Simulation summary

compound  symmetry  functional  result  measured
cubic CaPdCu4 intermetallic  F-43m  r²SCAN  ρ_calc 7.697 g/cm^3; average distance from each atom to its closest neighbor 2.613 angstrom; a-axis lattice constant 7.019 angstrom; average Cu-site bond length (6 nearest neighbors) 2.481 angstrom  -
tetragonal Sc3RhNi2 intermetallic  P4/mmm  r²SCAN  ρ_calc 6.177 g/cm^3; average distance from each atom to its closest neighbor 2.737 angstrom; average Rh-site bond length (14 nearest neighbors) 2.948 angstrom  -
tetragonal MnCo2Pt intermetallic  P4/mmm  r²SCAN  ρ_calc 11.64 g/cm^3; average distance from each atom to its closest neighbor 2.645 angstrom; a-axis lattice constant 3.741 angstrom; lattice parameter c 3.751 angstrom; average Mn-site bond length (12 nearest neighbors) 2.647 angstrom  -
AgAl2Te3I  Cm  r²SCAN  ρ_calc 4.719 g/cm^3; average distance from each atom to its closest neighbor 2.625 angstrom; a-axis lattice constant 14.27 angstrom; b-axis length 4.237 angstrom; lattice parameter c 7.909 angstrom; β (conventional cell) 98.80 degrees  -
rhombohedral CsSbTe2  R3m  r²SCAN  ρ_calc 5.300 g/cm^3; average distance from each atom to its closest neighbor 3.292 angstrom; a-axis lattice constant 4.533 angstrom; lattice parameter c 26.93 angstrom; average Cs-site bond length (6 nearest neighbors) 3.831 angstrom  -
tetragonal CuGeSiTa  P4/nmm  r²SCAN  ρ_calc 9.903 g/cm^3; average distance from each atom to its closest neighbor 2.511 angstrom; a-axis lattice constant 3.629 angstrom; lattice parameter c 8.791 angstrom; average Ta-site bond length (12 nearest neighbors) 2.795 angstrom  -
trigonal yttrium lithium selenide (YLiSe2)  P-3m1  GGA-PBEsol  ρ_calc 4.694 g/cm^3; average distance from each atom to its closest neighbor 2.813 angstrom; a-axis lattice constant 3.956 angstrom; lattice parameter c 6.625 angstrom; average Li-site bond length (6 nearest neighbors) 2.806 angstrom  -
orthorhombic barium monosilicide  Imma  GGA-PBEsol  ρ_calc 4.971 g/cm^3; average distance from each atom to its closest neighbor 2.895 angstrom; a-axis lattice constant 3.915 angstrom; b-axis length 5.171 angstrom; lattice parameter c 10.92 angstrom; average Si-site bond length (2 nearest neighbors) 2.431 angstrom  BaSi (Cmcm): density = 4.433 g/cm³ (X-ray)
orthorhombic Rb2AuBi intermetallic  Cmcm  HSE  ρ_calc 5.929 g/cm^3; average distance from each atom to its closest neighbor 3.203 angstrom; a-axis lattice constant 11.29 angstrom; b-axis length 8.047 angstrom; lattice parameter c 7.114 angstrom; average Au-site bond length (2 nearest neighbors) 2.744 angstrom  -
monoclinic MgPSbSi  Cc  r²SCAN  ρ_calc 3.397 g/cm^3; average distance from each atom to its closest neighbor 2.411 angstrom; a-axis lattice constant 8.570 angstrom; b-axis length 8.584 angstrom; lattice parameter c 6.796 angstrom; β (conventional cell) 126.7 degrees  -
tetragonal CaTiPt2In intermetallic  I-4m2  r²SCAN  ρ_calc 9.491 g/cm^3; average distance from each atom to its closest neighbor 2.748 angstrom; a-axis lattice constant 4.199 angstrom; lattice parameter c 11.77 angstrom; average In-site bond length (4 nearest neighbors) 2.672 angstrom  -
tetragonal titanium disulphide  I4_1/amd  r²SCAN  ρ_calc 3.089 g/cm^3; average distance from each atom to its closest neighbor 2.387 angstrom; a-axis lattice constant 4.827 angstrom; lattice parameter c 10.34 angstrom; average S-site bond length (3 nearest neighbors) 2.410 angstrom  TiS2 (P-3m1): density = 3.22 g/cm³ (approximate)
orthorhombic ordered Al0.5In0.5P  Pmn2_1  r²SCAN  ρ_calc 3.693 g/cm^3; average distance from each atom to its closest neighbor 2.406 angstrom; a-axis lattice constant 4.006 angstrom; b-axis length 6.961 angstrom; lattice parameter c 6.571 angstrom; average In-site bond length (4 nearest neighbors) 2.534 angstrom  -
monoclinic Ca2FN2  C2/c  r²SCAN  ρ_calc 2.859 g/cm^3; average distance from each atom to its closest neighbor 1.908 angstrom; a-axis lattice constant 12.49 angstrom; b-axis length 4.069 angstrom; lattice parameter c 6.131 angstrom; β (conventional cell) 108.5 degrees  -
triclinic CO8Si3  P1  GGA-PBEsol  ρ_calc 2.206 g/cm^3; average distance from each atom to its closest neighbor 1.524 angstrom; a-axis lattice constant 4.650 angstrom; b-axis length 6.593 angstrom; lattice parameter c 6.599 angstrom; average distance between Si and its 4 nearest neighbours 1.631 angstrom  -
MgCd2BiClI2  Pm  r²SCAN  ρ_calc 4.517 g/cm^3; average distance from each atom to its closest neighbor 2.737 angstrom; a-axis lattice constant 7.567 angstrom; b-axis length 4.640 angstrom; lattice parameter c 7.830 angstrom; β (conventional cell) 91.97 degrees  -
Ta4CuPtAl4  Amm2  r²SCAN  ρ_calc 11.50 g/cm^3; average distance from each atom to its closest neighbor 2.708 angstrom; a-axis lattice constant 4.021 angstrom; b-axis length 4.035 angstrom; lattice parameter c 19.41 angstrom; average Pt-site bond length (12 nearest neighbors) 2.754 angstrom  -
BaSrTe2  R3m  r²SCAN  ρ_calc 4.873 g/cm^3; average distance from each atom to its closest neighbor 3.404 angstrom; a-axis lattice constant 4.766 angstrom; lattice parameter c 24.95 angstrom; min. NN distance for Sr 3.360 angstrom  -
orthorhombic F7HMgSrZn2  Amm2  HSE  ρ_calc 4.012 g/cm^3; average distance from each atom to its closest neighbor 2.029 angstrom; a-axis lattice constant 6.555 angstrom; b-axis length 6.817 angstrom; lattice parameter c 6.977 angstrom; average distance between F and its 2 nearest neighbours 2.052 angstrom  -
orthorhombic Pd5Hg intermetallic  Cmmm  r²SCAN  ρ_calc 12.91 g/cm^3; average distance from each atom to its closest neighbor 2.771 angstrom; a-axis lattice constant 3.910 angstrom; b-axis length 12.03 angstrom; lattice parameter c 4.006 angstrom; average Hg-site bond length (12 nearest neighbors) 2.826 angstrom  -
tetragonal strontium copper aluminum silicide (SrCuAlSi2)  I-4m2  r²SCAN  ρ_calc 4.219 g/cm^3; average distance from each atom to its closest neighbor 2.624 angstrom; a-axis lattice constant 4.241 angstrom; lattice parameter c 10.25 angstrom; average Sr-site bond length (16 nearest neighbors) 3.281 angstrom  -
rhombohedral gold silver tin antimonide (AuAg2Sn2Sb)  R-3m  r²SCAN  ρ_calc 8.990 g/cm^3; average distance from each atom to its closest neighbor 2.760 angstrom; a-axis lattice constant 5.428 angstrom; lattice parameter c 16.76 angstrom; average Ag-site bond length (8 nearest neighbors) 3.060 angstrom  -
RbLi2InBr6  R-3  r²SCAN  ρ_calc 3.477 g/cm^3; average distance from each atom to its closest neighbor 2.775 angstrom; a-axis lattice constant 6.823 angstrom; lattice parameter c 24.65 angstrom; average distance between Br and its 3 nearest neighbours 2.735 angstrom  -
orthorhombic Ge2Si2TiV  F222  r²SCAN  ρ_calc 5.875 g/cm^3; average distance from each atom to its closest neighbor 2.535 angstrom; a-axis lattice constant 4.789 angstrom; b-axis length 8.303 angstrom; lattice parameter c 8.537 angstrom; average V-site bond length (10 nearest neighbors) 2.682 angstrom  -
monoclinic ordered IrSi1.5Ge0.5  Pm  r²SCAN  ρ_calc 9.391 g/cm^3; average distance from each atom to its closest neighbor 2.407 angstrom; a-axis lattice constant 5.743 angstrom; b-axis length 2.843 angstrom; lattice parameter c 5.863 angstrom; β (conventional cell) 91.04 degrees  -
orthorhombic BeBr2Cl2Cu2  Fmm2  r²SCAN  ρ_calc 3.974 g/cm^3; average distance from each atom to its closest neighbor 2.163 angstrom; a-axis lattice constant 7.692 angstrom; b-axis length 7.943 angstrom; lattice parameter c 10.03 angstrom; average distance between Cl and its 3 nearest neighbours 2.227 angstrom  -
LiInS  Cmcm  r²SCAN  ρ_calc 3.774 g/cm^3; average distance from each atom to its closest neighbor 2.547 angstrom; a-axis lattice constant 3.835 angstrom; b-axis length 14.11 angstrom; lattice parameter c 5.001 angstrom; average Li-site bond length (4 nearest neighbors) 2.546 angstrom  -
ZrHf2TaN4  P2/m  r²SCAN  ρ_calc 12.43 g/cm^3; average distance from each atom to its closest neighbor 2.236 angstrom; a-axis lattice constant 5.510 angstrom; b-axis length 3.187 angstrom; lattice parameter c 5.526 angstrom; β (conventional cell) 109.4 degrees  -
monoclinic potassium thallium indium bromide (K2TlIn3Br6)  C2  r²SCAN  ρ_calc 4.192 g/cm^3; average distance from each atom to its closest neighbor 3.296 angstrom; a-axis lattice constant 8.107 angstrom; b-axis length 14.14 angstrom; lattice parameter c 8.107 angstrom; β (conventional cell) 109.4 degrees  -
monoclinic Ge3S2Se2Sn3Te2  Cm  GGA-PBEsol  ρ_calc 5.814 g/cm^3; average distance from each atom to its closest neighbor 2.704 angstrom; a-axis lattice constant 21.21 angstrom; b-axis length 4.104 angstrom; lattice parameter c 7.320 angstrom; β (conventional cell) 109.5 degrees  -
monoclinic BaBi2O4S2  C2  HSE  ρ_calc 6.196 g/cm^3; average distance from each atom to its closest neighbor 2.273 angstrom; a-axis lattice constant 5.889 angstrom; b-axis length 10.24 angstrom; lattice parameter c 6.104 angstrom; β (conventional cell) 95.85 degrees  -
tetragonal Al2GeSe  I-42d  r²SCAN  ρ_calc 3.600 g/cm^3; average distance from each atom to its closest neighbor 2.459 angstrom; a-axis lattice constant 5.723 angstrom; lattice parameter c 11.58 angstrom; average Se-site bond length (4 nearest neighbors) 2.550 angstrom  -